1. ordered Hf0.5Ti0.5O2 [P21], neutral O vacancy (V_O) (site 4 of 4), 24-atom simulation cell: LDA theoretical largest gap near EF 1.923 eV, theoretical gap between the highest occupied and lowest unoccupied levels 0.559 eV; vs experiment: Hf0.5Ti0.5O2 (orthorhombic, Pbcn): optical gap 3.42 eV (film, as deposited, indirect allowed transition, XPS Hf:Ti 0.48:0.52, optical absorption)